First-principles data

Task: estimate the DFT-LDA result for Nb$_{3}$W (#166).
Answer: density of states within about 0.4 eV of the Fermi level 1.144 states/eV per atom